Calculated properties

dissociation of adsorbed N2H4 into 2 adsorbed NH2 on Rh(111) at a Cl precoverage of 6.0 nm⁻², periodic surface cell of 1.01 square nanometres by rev-vdW-DF2 (remark: not checked against measurements) -> reaction energy (each species adsorbed separately) -0.59 eV
CuAl2 in I4/mcm, Ni on Cu's site, rich limits set by the pure elements or spontaneous vacancies, ignoring other compounds by RPBE on r²SCAN geometries (remark: not checked against measurements) -> solution energy (Cu-rich, Ni from bulk Ni) -0.88 eV, solution energy (Al-rich, Ni from bulk Ni) -1.34 eV
W(110)/a-Al2O3/W(110) (+6.2 O/nm²), O atom (bonded to 1 Al at 1.81 Å and 3 W at 2.03 to 2.15 Å; 3.0 Å from the defect's centre; 1.1 Å outside the electrode's outer plane) at Cl on O's site (1.8 Å into the amorphous Al2O3 from the electrode's outer plane) in a stack by r²SCAN ΔSCF (remark: atoms' shifts narrowly missed their lab check; one small model of the interface; the stack has a lower, rebuilt form; includes a wider rearrangement of the stack; atoms move off their sites; the oxide's binding energies are probably too high) -> core-level O 1s binding energy (from the Fermi level, calibrated to one measured line) 531.55 eV
unsupported 8-cation-layer (011) slab cleaved from ferroelectric o-HfO2 (Pca21), polar axis: c, surface substitution: one O by 2 F, substitutions per face: 2, cell area: 37 Å² by one-shot HSE06 on r²SCAN+rVV10 orbitals and geometries (remark: this method missed its lab check; the k-mesh can miss a band edge) -> ionisation energy (from the bulk band edge, polarization's positive face) 9.56 eV, ionisation energy (from the bulk band edge, polarization's negative face) 11.50 eV
the aqueous equilibrium [Ca(H2PO4)(H2O)7]⁺ ⇌ [Ca(HPO4)(H2O)7] + H⁺, ligand, in any protonation state: phosphate by r²SCAN-D4/SMD//B3LYP-D4 with no outer waters and a literature proton hydration energy (remark: the same calculation in ωB97M-V/SMD missed its lab check; the method's mean absolute error on like measurements is 4.0 log units) -> pKa at 25 °C 5.9
polar orthorhombic HfO2 (space group 29) with cation-site Y at 12.5% and compensating O vacancies on 3.12% of the O sublattice, (111) film, in-plane biaxial strain 0%, a single quasi-random Hf28Y4O62 configuration by r²SCAN+rVV10 (remark: not checked against measurements) -> lattice constant a 5.236 Å, lattice constant b 5.066 Å, lattice constant c 5.115 Å
NH2/cubic TaN(100) adsorption system (bare surface, distorted), 0.65 intact molecules per nm² by RPBE (remark: the thin slab distorts; the surface is metastable, as it has a lower form) -> shortest bond from adsorbate N to surface Ta 2.29 Å
gas-phase protolysis CoCp2 + HCl → CoCpCl + CpH by ωB97M-V//ωB97X-D3(BJ) -> Eckart tunneling factor at the highest transition state (100 °C, doublet path) 1, Eckart tunneling factor at the highest transition state (200 °C, doublet path) 1, Eckart tunneling factor at the highest transition state (300 °C, doublet path) 1, Eckart tunneling factor at the highest transition state (400 °C, doublet path) 1
amorphous WO3 surface bearing 4.1 OH groups per square nanometer, a model of the native oxide on W metal, reaction [C2H3O2]* + MoO2Cl2 → Cl* + [C2H3O2]MoO2Cl at a full inhibitor layer of acetic acid (bound by AcOH + OH* → C2H3O2* + H2O; 3.4 per nm²), less one molecule per cell,, surface cell area 1.46 nm², p = 10 Pa by transition-state theory on ωB97M-V//r²SCAN+rVV10 (remark: not checked against measurements; from a constrained structure, not a true saddle; one patch of a glass that a learned potential made; with estimated vibrations) -> log10 of the rate constant of the reaction from the adsorbed state in s⁻¹ (400 °C) -2.2
tetragonal P42/nmc phase of HfO2 with La (6.25% of cation sites) and Sc (6.25% of cation sites), charge-balanced by vacancies on 3.12% of the O sublattice, fully relaxed, single Hf28La2Sc2O62 SQS by r²SCAN+rVV10 (remark: the tetragonal cell is distorted, and is tetragonal only on average) -> effective coordination number of La 7.2, mean bond length of La 2.450 Å, effective coordination number of Hf 6.7, mean bond length of Hf 2.136 Å, effective coordination number of Sc 6.3, mean bond length of Sc 2.134 Å
TiN(111) terminated by a full O overlayer where the next N plane would sit, with one H per three O, reaction RuCp2 → C10H9Ru* + H* (by C-H scission; RuCp2 = bis(cyclopentadienyl)ruthenium), 0.93 nm² periodic slab model by rev-vdW-DF2//r²SCAN+rVV10 (remark: not checked against measurements) -> reaction energy (from the separated reactants to the adsorbed products) 1.07 eV
β-trisilicon tetranitride in P63/m, no. 176, H_i–B_Si center, charge -1, spin 1/2, about C1 symmetry, nucleus: B with 4 N at 1.60 to 1.62 Å, part of the defect, 2.94 Å from the atom with the most spin by HSE06 (remark: this charge is never the stable one) -> quadrupole coupling eQVzz/h of ¹¹B -0.30 MHz, field-gradient asymmetry η 0.55, net spin on the atom (in its Voronoi cell) 0.000 electrons
gas-phase reaction Ni(C2H4)(CO)3 → Ni(C2H4)(CO)2 + CO by PBE0-D3(BJ) -> Ni-C distance to the leaving ligand in the reactant 1.814 Å, total Wiberg-Mayer bond order to the leaving ligand 0.61, relaxed force constant of the bond that breaks 199 N/m, Bader charge on the leaving ligand in the reactant -0.15 e, electronic dissociation energy to unrelaxed fragments 141 kJ/mol
A-type lanthanum sesquioxide, V_O–N_O center, charge -1, on the O site with 6 La at 2.73 Å and the O site with 4 La at 2.37 to 2.45 Å, atom: N with 4 La at 2.33 to 2.39 Å and 3 O at 2.97 Å, part of the defect by r²SCAN (remark: leaves out electrons in basins with no nucleus) -> Bader charge of N (ground state) -1.71 e
amorphous In-Zn oxide (In:Zn = 5:1), O atom (neighbours In at 2.03 Å (which has 5 O), In at 2.03 Å (3 O), In at 2.12 Å (5 O); 2.92 Å from the defect) at an O vacancy holding one H (charge +1; as H on metal; the missing O was bonded to 1 In and 2 Zn; nearest metals In at 1.8 Å, Zn at 2.1 Å, Zn at 2.7 Å, In at 3.6 Å and In at 3.6 Å) by r²SCAN (remark: such values missed their lab check; a learned potential made the glass) -> quadrupole coupling C_Q of ¹⁷O 5.74 MHz, field-gradient asymmetry η 0.30
MoF6 on an initially clean (111) surface of Cu2O, 0.81 intact molecules per nm² by HSE06-D3//r²SCAN+rVV10 (remark: not checked against measurements; partly dissociated, with a bond stretched by over 18%; the gap nearly closes, so it's sensitive to the cell and method; distant slab atoms move, so it may depend on the cell's size; the surface is metastable, as it has a lower form) -> adsorption energy (negative if bound) -2.11 eV
polar orthorhombic HfO2 (space group 29) with cation-site Y at 6.25% and compensating O vacancies on 1.56% of the O sublattice, (001) film, -2% biaxial strain, Hf30Y2O63 SQS cell, single domain, axis 1 = long axis, axis 3 ∥ P (fluorite reference) by r²SCAN+rVV10 (remark: not checked against measurements) -> piezoelectric constant d33,f of a clamped film (along its normal) -2.00 pm/V
adsorbate-free Mo (110) facet, surface Mo atom (bonded to H and 10 Mo, and to C of the adsorbate; level with the adsorbate-free surface's top heavy atom) beside intact adsorbed C2H4, adsorption density 0.89 nm⁻² by PBEsol ΔSCF on r²SCAN+rVV10 geometries (remark: at best metastable, as a reacted form is lower) -> core-level Mo 3d5/2 binding energy (from the Fermi level, calibrated to one measured line) 227.71 eV, core-level Mo 3d5/2 binding-energy shift (relative to the substrate's own line) -0.19 eV
a-InGaZnO4 obtained at a quenching rate of 270 K ps⁻¹, Ga atom (neighbours O at 1.87, 1.87 and 1.87 Å; H at 1.53 Å; nearest metal Zn at 3.02 Å; 1.53 Å from the defect) at an O vacancy holding one H (charge +1; as H on metal; the missing O was bonded to 1 In and 3 Zn; nearest metals Zn at 1.9 Å, Zn at 2.3 Å, In at 2.6 Å, Zn at 2.9 Å and Ga at 3.2 Å) by LAK on r²SCAN geometries (remark: such values missed their lab check; a learned potential made the glass; includes a lasting rearrangement of the glass) -> quadrupole coupling C_Q of ⁷¹Ga -29.0 MHz, field-gradient asymmetry η 0.16
C15 TaV2, structure optimized with r2SCAN by HSE06 -> mean Fermi velocity 2.51 ×10⁵ m/s
gas-phase dissociative electron attachment e⁻ + GeMe2Br → GeMeBr + CH3⁻ by PBE0-D3(BJ)//ωB97X-D3(BJ) (remark: not checked against measurements) -> thermochemical threshold energy at 0 K 1.85 eV
the gas-phase oxidative addition RhCl(PF3)2 + H2O → RhH(OH)Cl(PF3)2 by r²SCAN-D4//ωB97X-D3(BJ) (remark: the same calculation in ωB97M-V missed its lab check on transition metals' reaction enthalpies; a species has a lower, rearranged form) -> reaction enthalpy at 298 K -8.3 kJ/mol
amorphous oxide with a metal composition of In:Ga:Zn = 2:2:1, O atom (bonded to 2 In and 2 Zn; 2.95 Å from the defect) at interstitial H (charge +1; as a hydroxyl; nearest metals Ga at 2.3 Å, Ga at 2.5 Å, Ga at 2.5 Å, In at 2.6 Å and Zn at 3.0 Å) by LAK on r²SCAN geometries (remark: such values missed their lab check; a learned potential made the glass) -> quadrupole coupling C_Q of ¹⁷O -2.56 MHz
dissociation of an isolated TiClI molecule into TiCl and I⁻ upon capture of a free electron by CCSD(T)//ωB97X-D3(BJ) (remark: not checked against measurements) -> thermochemical threshold energy at 0 K 0.75 eV
adsorbate-free Ru (0001) facet, C atom (in C14H16Ru; bonded to 3 H and C; one of 2 alike) of reacted Ru(EtCp)2 (split into C14H16Ru (on Ru) and 2 × H (on Ru)), adsorption density 0.99 nm⁻² by r²SCAN+rVV10 (remark: other products may be lower) -> bond length C-H 1.09 Å, bond length C-C 1.53 Å, height above the adsorbate-free surface's top heavy atom 4.7 Å
monoclinic Al8Mo3 in C2/m, no. 12, aluminum-on-molybdenum-site plus molybdenum monovacancy pair, unit cell angle β = 101° by r²SCAN (remark: not checked against measurements; a lower path may exist; uses lower magnetic states in which it wasn't relaxed) -> migration volume (along a) 6.9 Å³, magnitude of the saddle's imaginary frequency (along a) 4.8 THz
water-induced Ge–Si bond scission in aqueous GeH2(SiH3)-SiH3 (a molecular model of SiGe), microsolvated by 3 additional waters, in pure water, direct adduct-free channel by LC-ωPBE-D3(BJ)/SMD//B3LYP-D4 (remark: this method missed its lab check) -> Gibbs energy of the reactant complex relative to the separated reactants (25 °C) 20.6 kJ/mol, Gibbs energy of the first transition state relative to the separated reactants (Ge-O forms and Ge-Si breaks, 25 °C) 207.0 kJ/mol, Gibbs energy of the intermediate relative to the separated reactants (with the bond broken and a new group on the center, 25 °C) 195.2 kJ/mol, Gibbs energy of the product complex relative to the separated reactants (25 °C) 31.5 kJ/mol
a-SiO2 with 4.1 F/nm², RuO4 adsorbed, surface cell area 1.45 nm², p = 10 Pa by transition-state theory on rev-vdW-DF2//r²SCAN+rVV10 (remark: not checked against measurements; one patch of a glass that a learned potential made; the slab has a lower form) -> log10 of the equilibrium fractional coverage by the intact molecule, ignoring reactions (250 °C) -8.2
amorphous In-Ga-O with In:Ga = 1:1, O atom (bonded to 1 In and 3 Ga; 2.56 Å from the defect) at interstitial H (charge -1; as H on metal; nearest metals Ga at 1.6 Å, Ga at 2.0 Å, Ga at 2.8 Å, In at 3.2 Å and In at 3.2 Å) by LAK on r²SCAN geometries (remark: such values missed their lab check; a learned potential made the glass; usually not the lowest form at this charge) -> quadrupole coupling C_Q of ¹⁷O 3.40 MHz
gas-phase reaction Ru(C2H5)Cp(CO)2 + Si(NH2)4 → Ru(NHSi(NH2)3)(C2H5)(CO)2 + CpH, second reactant: a molecular model of an amino group; surface modeled: silicon nitride by ωB97M-V//ωB97X-D3(BJ) (ωB97X-V for some structures) (remark: not checked against measurements; the new group bends back onto the metal, which a surface may not allow) -> reaction enthalpy at 298 K 116.5 kJ/mol, Gibbs energy of reaction at 100 °C and 1 bar 113.4 kJ/mol, Gibbs energy of reaction at 200 °C and 1 bar 113.5 kJ/mol, Gibbs energy of reaction at 300 °C and 1 bar 113.8 kJ/mol, Gibbs energy of reaction at 400 °C and 1 bar 114.3 kJ/mol
GaN, layered hexagonal, buckling suppressed by constraint, B dopant on 8.33% of cation sites, ε_xx = ε_yy = 0% referred to the wurtzite phase's (0001) plane, one SQS realization, Ga44B4N48 by r²SCAN+rVV10 (remark: not checked against measurements) -> energy relative to the wurtzite film 484.7 meV per formula unit
4H-SiC in P63mc, As on Si's site next to N on C's site, 4H polytype, charge +1, spin 1/2, on the hexagonal site of C and the quasi-cubic site of Si, about Cs symmetry, nucleus: C with 3 Si at 1.88 to 1.90 Å and 1 As at 1.92 Å, 1.92 Å from the atom with the most spin by HSE06 -> principal ¹³C hyperfine value (smallest in size) 5.45 MHz, principal ¹³C hyperfine value (middle in size) 5.63 MHz, principal ¹³C hyperfine value (largest in size) 23.6 MHz, core-polarization part of the isotropic ¹³C hyperfine coupling -5.38 MHz